Sn in place of one Al atom 4.3 Å below the Al/Rh-terminated RhAl(110) surface | rev-vdW-DF2 | height of Sn above the clean surface's top atoms -4.28 Å | displacement of Sn from the lattice site 0.03 Å | distance from Sn to the nearest Rh 2.61 Å | distance from Sn to the nearest Al 3.03 Å | Bader charge of Sn 0.69 e | largest displacement of a host atom 0.10 Å
a-InGaZnO (In:Ga:Zn = 1:3:2), Ga atom (bonded to 4 O; 3.41 Å from the defect) at an O vacancy holding one H (charge -1; as H on metal; the missing O was bonded to 3 Ga; nearest metals Ga at 1.6 Å, Ga at 1.8 Å, Ga at 2.1 Å, Ga at 3.4 Å and Ga at 3.6 Å) | DFT-r2SCAN (remark: such values missed their lab check; a learned potential made the glass; metals trap two of the electrons, and in HSE06 such forms are almost never as stable as charge +1) | quadrupole coupling C_Q of ⁷¹Ga 32.3 MHz | field-gradient asymmetry η 0.29
a-In-Zn-O (cation ratio In:Zn = 1:3), In atom (bonded to 4 O; to 5 O without the defect; 2.40 Å from the defect) at an O vacancy holding two H (charge 0; as two H on metals; the missing O was bonded to 2 In and 2 Zn; nearest metals Zn at 1.9 Å, Zn at 2.3 Å, In at 2.4 Å, In at 2.6 Å and Zn at 2.7 Å) | HSE06 on r2SCAN geometries (remark: such values missed their lab check, which had only other elements; a learned potential made the glass; includes a lasting rearrangement of the glass) | quadrupole coupling C_Q of ¹¹⁵In -165 MHz
water-solvated [Ni(C2H2O2S)(H2O)4] complex, octahedral, triplet, ligand bound by 1 carboxyl O and 1 thiol S; ligand, in any protonation state: thioglycolate | B3LYP-D4/C-PCM with no outer waters | bond length from Ni to the ligand's carboxyl O 2.026 Å | bond length from Ni to the ligand's thiol S 2.356 Å | shortest bond length from Ni to water 2.138 Å | longest bond length from Ni to water 2.155 Å
Ge-doped GaN (P63mc, 1.39% of N sites substituted, 6.1×10²⁰ cm⁻³), periodic array of neutral dopants, at the undoped r2SCAN lattice, no spin-orbit coupling | LAK on r2SCAN geometries (remark: not checked against measurements) | share of the conduction band edge on Ge 0.5 % | spin splitting of the conduction band edge (minority minus majority) 0.008 eV
H-free amorphous silicon oxycarbide with 9 at.% C (Si42C10O64 model), one CH4 molecule, at one cell's lowest site, centred 3.35 Å from the nearest atom of the undisturbed glass, closest contact H to O 3.01 Å | rev-vdW-DF2 on r2SCAN+rVV10 geometries (remark: not checked against measurements; the glass is a bond-switching model) | solution energy (from the free gas, negative if bound) -0.36 eV
pristine W(110), reaction CoCp2 → C10H9Co* + H* (by C-H scission; CoCp2 = bis(cyclopentadienyl)cobalt), 1.13 nm² cell | optB88-vdW//r2SCAN+rVV10 (remark: r2SCAN+rVV10 missed its lab check on barriers; the adsorbed molecule has a nearly broken bond) | activation barrier (from the adsorbed state) 0.59 eV
the gas-phase dissociative ionization e⁻ + AlBr3(OMe2) → AlBr2(OMe2) + Br⁺ + 2 e⁻ | PBE0-D3(BJ)//ωB97X-D3(BJ) (remark: not checked against measurements) | thermochemical threshold energy at 0 K 16.19 eV
one Cr atom on a free-standing 1H-MoSe2 sheet missing one complete MoSe_6 trigonal prism | RPBE on r2SCAN+rVV10 geometries (remark: not checked against measurements; the empty opening is metastable; assumes that the spin changes freely; leaving the opening costs more; a lower state that displaces an atom of the sheet isn't counted) | barrier to pass through the sheet from its deepest site 0.23 eV
the reaction CH2OH* → CH2* + OH* on Si-terminated NiSi2(111) | RPBE//rev-vdW-DF2 (remark: not checked against measurements) | reaction energy (each species adsorbed separately) -0.77 eV
a 6-atom Au cluster on monolayer 1T-HfS2, lowest form found, unreacted with the surface | DFT-PBEsol (remark: the same calculation in r2SCAN+rVV10 missed its lab check) | energy per atom relative to the bulk metal 1.17 eV | binding energy per atom against free atoms (positive if bound) 2.56 eV | energy to split into adsorbed clusters of 4 and 2 atoms 1.78 eV | energy to split into adsorbed clusters of 3 and 3 atoms 1.47 eV
unsupported AlN(110) film (NaCl structure, Fm-3m, 12 cation layers), bare | PBEsol on r2SCAN+rVV10 geometries (remark: not checked against measurements) | surface energy (mean of both faces) 3.43 J/m2 | energy relative to the bulk wurtzite (P63mc) phase 616.4 meV per cation | energy of the crystal that it was cut from relative to the bulk wurtzite (P63mc) phase 207.2 meV per cation | magnitude of the difference between its faces' vacuum levels 0.00 eV